With HSE06, we obtain for the (100) surface of CdSn4Se5 (I4/m) (4.7 Å film) (remark: doubtful: it includes the strain energy of another functional's geometry) a surface energy of 0.27 J/m². With r²SCAN, we obtain for Nb7AlB6 (P-1, triclinic) (closely spaced dopants) a shortest distance between the two Al atoms of 2.298 Å. With rVV10, we obtain for Al3As2Sb (Pmn2_1, orthorhombic) a calculated smallest direct gap of 0.729 eV. Calculations on a neutral Te monovacancy (site 5 of 10) in Ge4Bi3InTe10 (Pm, monoclinic) (vs. pure elements, 36 atoms/cell) with r2SCAN+rVV10 yield a formation energy of 1.49 eV. Calculations on Sn substituting for Ga (site 2 of 3) in MgLa2Zn3Ga4 (C222) (1 in 12) with r2SCAN+SOC (remark: doubtful: it includes the strain energy of another functional's geometry) yield a substitution energy of 0.25 eV. Calculations on Sn substituting for Bi in Pd2BiO4 (P-1) (1 in 4) with SevenNet-l3i5 (machine-learned potential) yield a substitution energy of 0.03 eV. Calculations on a neutral Y monovacancy in LaYSeS (R3m, rhombohedral) (28-atom simulation cell) with MS-PBEl yield a density of states within about 0.4 eV of the Fermi level of 0.413 states/eV per atom. Calculations on a 2D sheet of Sb6S4Te5 with MS0 (remark: doubtful) yield an electron affinity of 4.31 eV. With r2SCAN+SOC, we obtain for a (110)-oriented LaPt surface (Fm-3m, cubic) (8.4 Å thick layer) a work function of 3.28 eV. Calculations on a (010)-oriented InBNP surface (Cm, monoclinic) (4.5 Å thick layer) with r²SCAN yield an ionization energy of 4.84 eV. With r²SCAN, we obtain for In replacing Pt in Pt2CuAl (P4/mmm, tetragonal) (1 of 16 replaced) a lattice constant a of 3.951 Å, a lattice constant c of 3.580 Å, a mean distance from the doped site to its 12 nearest neighbours of 2.765 Å and a change in volume per atom of 1.604 %. Calculations on the (001) surface of RbNaCdO2 (C2/c) (4.8 Å film) with MACE-MPA-0 (machine-learned potential) yield a surface energy of 0.34 J/m². Calculations on NiTeS2 (R-3m, rhombohedral) with r²SCAN yield a density of states within about 0.2 eV of the Fermi level of 0.724 states/eV per atom and a mean Fermi velocity of 5.022 10⁵ m/s. With r²SCAN, we obtain for a neutral Ge monovacancy (site 1 of 7) in Sn3Si5CGe7 (Cm, monoclinic) (vs. pure elements, 48 atoms/cell) a formation energy of 1.38 eV. With LDA, we obtain for a (100)-oriented In2AlPSb2 surface (I-4m2, tetragonal) (8.8 Å thick layer) an ionization energy of 4.88 eV. Calculations on Cr replacing Li in LiLa2FeO6 (R-3, rhombohedral) (1 of 4 replaced) with TASK (remark: not the ground state) yield a net spin moment of the cell of 17 μB and a largest spin moment on one atom of 3.468 μB.